With HISS, we obtain for V substituting for Ga in MnGa4 [R-3m] (1 in 24) a density of states within about 0.4 eV of the Fermi energy of 0.224 states/eV per atom, a degree of spin polarisation around E<sub>F</sub> of -4.59 %, a net spin magnetic moment per cell of 2.794 μB and a maximum spin magnetic moment on a single atom of 2.983 μB. With r2SCAN+rVV10, we obtain for PtNi2Ag3O6 [C2/m] a density of states within about 0.4 eV of the Fermi energy of 0.328 states/eV per atom, a degree of spin polarisation around E<sub>F</sub> of 89.15 % and a maximum spin magnetic moment on a single atom of 1.373 μB. With DFT (LDA), we obtain for RbFe2Te3 [Cmcm] a density of states within about 0.4 eV of the Fermi energy of 0.850 states/eV per atom and a maximum spin magnetic moment on a single atom of 2.262 μB. Calculations on neutral V<sub>Ti</sub> (16-fold site) in Al7 Ti6 [#166] (52-atom host supercell) with DFT-PBEsol yield a density of states within about 0.4 eV of the Fermi energy of 0.668 states/eV per atom.